DFT results

We ran r2SCAN on Ni5Sr10O19 in Immm, No. 71 and found that its D_calc is 5.52 g/cm³, its formation energy with respect to competing phases is 29 meV atom⁻¹, its cohesion energy is 5.05 eV per atom and its density of states at the Fermi energy is 0.22 per eV per atom. When AlGaBN3 in P2_1, No. 4 is calculated with r2SCAN, the V/N is 9.9 Å3/atom. When SnPtO4 in Pmc2_1, No. 26 is calculated with r2SCAN, the net magnetization is 0.00 μB/atom. When RhGa2CuS5 in Pc, No. 7 is calculated with r2SCAN+rVV10, the formation energy is -0.70 eV per atom. When Fe8Ge in I4/mmm, No. 139 is calculated with r2SCAN, the formation energy is 0.04 eV per atom. We ran r2SCAN on Hf2LaLiN4 in Immm, No. 71 (spin-restricted) and found that its computed band-gap energy is 0.00 eV. When Ba3YN3 in P1 is calculated with r2SCAN, the V/N is 27.1 Å3/atom. We ran r2SCAN on SrZrO3 in R-3 and found that its formation energy is -3.52 eV per atom. Experimentally, SrZrO3 (Pnma) has a formation enthalpy of -1778.2 kJ/mol (298 K).